First-principles data

[RPBE ΔSCF on r2SCAN+rVV10 geometries] TaN(100) (cubic, clean, distorted), surface Ta atom (bonded to 5 N, and to C of the adsorbate; 0.6 Å below the adsorbate-free surface's top heavy atom) beside reacted hexafluorobutadiene (split into C4F2 (on N and Ta) and 4 × F (on Ta)), surface coverage 0.65 nm⁻² (remark: its lab check passed, but had no case like this; the thin slab distorts; the surface is metastable, as it has a lower form; the slab is probably too thin, so it may be 0.4 eV off; its calibration, in a metal, may not carry over; other products may be lower): core-level Ta 4f7/2 binding energy (from the Fermi level, calibrated to one measured line) = 23.79 eV